Simulation summary

Compound  Space group  Case  Theory  Remark  Result
MgO2  #205  Ca_Mg, 1 in 16  DFT-PBEsol  -  substitution energy -0.32 eV
Rb2LiTiCl6  #164  -  DFT-PBEsol  -  lowest optical phonon at the zone centre (negative if imaginary) 41.60 cm⁻¹
BaSiSe3  #12  -  DFT-PBEsol  -  formation energy -1.13 eV/atom
Ga6NP4As  #146  -  B3PW91  -  calculated band gap 1.58 eV
Ta2PtPd4  C2/m  (100) surface, 4.4 Å film  hybrid DFT (HSE06)  -  work function 4.39 eV
Sr3PdSn3Bi2  P-62m  (10-10) surface, 7.1 Å film  DFT-PBEsol  doubtful  work function 2.79 eV
In3Bi3Te5Se  #8  -  hybrid DFT (HSE06)  -  hole mass (harmonic mean over directions) 0.160 m_e
AuCuIn4  #123  (101) facet, 3.7 Å film  hybrid DFT (HSE06)  -  density of states within about 0.2 eV of the Fermi level 0.346 states/eV per atom
CeTi2O6  #162  (11-20) facet, 7.6 Å film  MGGAC  -  electron affinity 5.39 eV
MgCuP  #186  (10-10) facet, 10.2 Å film  DFT (r2SCAN)  doubtful  work function 4.18 eV
HfCuAl5  #123  B_i (q = 0), 28-atom cell, from the pure elements  rev-vdW-DF2  doubtful: it includes the strain energy of another functional's geometry  formation energy 1.10 eV
PtNiCu2Al6  #8  (010) facet, 8.3 Å film  DFT (LDA)  -  density of states within about 0.2 eV of the Fermi level 0.338 states/eV per atom
V2Ru  #139  B_i (q = 0), 27-atom cell, Ru-rich  DFT (LDA)  doubtful: it includes the strain energy of another functional's geometry  formation energy 1.23 eV
MoZn3  #221  V_Zn (q = 0), 32-atom cell, Zn-rich  DFT (LDA)  doubtful: it includes the strain energy of another functional's geometry  formation energy 1.89 eV
In2GaAl5N8  #8  Ga_In (q = 0) (site 1 of 2), 32-atom cell  r2SCAN0  -  calculated widest gap near the Fermi level 4.366 eV; calculated gap between filled and empty levels 4.366 eV
CsCl-type OsAl  -  (110) facet, 8.5 Å film  SevenNet-l3i5 (machine-learned potential)  -  surface energy 2.21 J/m2
CaPd4In2  -  (100) slab, about 8 Å thick (on the ordered crystal's own axes)  DFT-PBEsol  doubtful  density of states within about 0.2 eV of the Fermi level 0.481 states/eV per atom
Hf6CN5  #10  -  DFT (r2SCAN)  -  density of states within about 0.4 eV of the Fermi level 0.251 states/eV per atom
SrAg2GaSn  I4mm  neutral Ga-on-Ag antisite, 25-atom cell  DFT-PBEsol  -  density of states within about 0.4 eV of the Fermi level 0.387 states/eV per atom
CsInBr3  #2  S_Br (site 1 of 3), 1 in 18  B1WC  doubtful  calculated widest gap near the Fermi level 1.412 eV
HfSn4SSe9  #8  nanosheet, 1 layer  HSE06+D3  doubtful  electron affinity 5.35 eV
MgYPd4SnPb  #12  -  DFT-PBEsol  -  density of states within about 0.4 eV of the Fermi level 0.421 states/eV per atom; energy of mixing from MgYPd4Sn2 and MgYPd4Pb2 in the R-3m structure -2.983 meV/atom
MgZr2Au3  -  (101) slab, about 12 Å thick ({301} on the underlying tetragonal axes), with Hg for the outermost Au  DFT (r2SCAN)  -  calculated band gap 0.00 eV
HfZr2C3  -  (10-10) slab, about 11 Å thick ({211} on the underlying cubic axes), with Ge for the outermost C  DFT (r2SCAN)  -  work function 4.74 eV
Ca4AlSn3  #140  (101) facet, 5.3 Å film  DFT-PBEsol  -  surface energy 0.78 J/m2
zincblende ZnS  #216  Mn_Zn, 1 in 16  DFT (r2SCAN)  -  substitution energy -0.20 eV
K3NaZn2Sn2  #6  Ca_K (site 3 of 3), 1 in 12  hybrid DFT (HSE06)  doubtful  substitution energy -0.04 eV
Cs2SrZn2S4  #12  -  DFT-PBEsol  -  bulk modulus 28 GPa
V3C2  R-3c  neutral H interstitial, 40-atom cell, V-rich  DFT-PBEsol  -  formation energy -0.36 eV
SnGe2Si2  #1  -  PET-OMat-S (machine-learned potential)  -  shear modulus (Hill average) 40.74 GPa; Young's modulus (Hill average) 99.71 GPa; highest zone-centre vibration of the computed cell 426.3 cm⁻¹; energy of mixing from Ge3Si2 and Sn3Si2 in the Imm2 structure 20.35 meV/atom; Poisson's ratio (Hill average) 0.224; Vickers hardness (empirical estimate) 6.152 GPa
InGaAl2O6  #160  Ge_Ga, 1 in 4  vdW-DF-cx  doubtful: it includes the strain energy of another functional's geometry  substitution energy 2.38 eV
CaInN  #129  -  DFT (r2SCAN)  -  density of states within about 0.2 eV of the Fermi level 0.117 states/eV per atom